- YAs15O24 (Pm, no. 6): r²SCAN electron density-of-states effective mass 3.63 mₑ, valence-band DOS effective mass 11.70 mₑ, minimum energy separation to the next conduction band for states near the CBM 0.59 eV, smallest principal value of the conduction-band effective mass tensor 0.49 mₑ, energy separation between the CBM and the opposite-spin conduction band edge 0.00 eV, CB to CB+1 separation ΔE at the CBM k-point 0.61 eV
- Dy3NSe3 (Pnma): r²SCAN+rVV10 electron density-of-states effective mass 0.66 mₑ, valence-band DOS effective mass 1.91 mₑ, minimum energy separation to the next conduction band for states near the CBM 0.20 eV, smallest principal value of the conduction-band effective mass tensor 0.21 mₑ, maximum directional electron effective mass 1.46 mₑ, energy separation between the CBM and the opposite-spin conduction band edge 0.00 eV